Calculated properties

| Crystal | Space group | Case | Functional | Result |
|---|---|---|---|---|
| FePt₃Ni₁₂ | P4/mmm | P = 4 GPa | r2SCAN | lattice parameter a 3.582 angstrom; c 14.26 angstrom; mass density 12.21 g/cm3; average nearest-neighbour interatomic distance 2.503 angstrom; shortest Pt–neighbor distance in the first coordination shell 2.533 angstrom; maximum distance from Pt to its first-shell neighbors 2.568 angstrom |
| CH6F6N3As | R-3m | - | r2SCAN+D3(BJ) | lattice parameter a 8.314 angstrom; c 16.04 angstrom; mass density 2.584 g/cm3 |
| Zr3Se2 | I4/mmm | - | r2SCAN+D3(BJ) | lattice parameter a 3.619 angstrom; c 16.38 angstrom; mass density 6.682 g/cm3; average nearest-neighbour interatomic distance 2.749 angstrom; shortest Se–neighbor distance in the first coordination shell 2.731 angstrom; maximum distance from Se to its first-shell neighbors 2.822 angstrom |
| Cr₃Ru₅B₂ | P4/mbm | - | PBE | lattice parameter a 9.166 angstrom; c 2.889 angstrom |